DFT results

crystal	case	method	remark	mean cation–O bond length for 4-coordinate O at the surface [Å]	average Bader charge of 4-fold coordinated surface O [e]	mean bond distance from surface OH to its 2 neighbouring cations [Å]	average net charge from Bader analysis of surface OH attached to 2 metal centers [e]
t-HfO$_2$ (001) slab in vacuum (P42/nmc, 6 cation layers)	hkl in the 3.6 × 3.6 × 5.2 Å cell setting, 1 HCl/25 Å² adsorbed on each face	r2SCAN+rVV10	not checked against measurements; the film left that phase as it relaxed, and what it became depends on the search	2.19	-1.35	2.11	-0.66